* Ga5Tb3 (space group #62): r²SCAN nearest-neighbour spacing d(Ga–Ga) 2.60 angstrom, minimum Tb–Ga interatomic distance 2.85 angstrom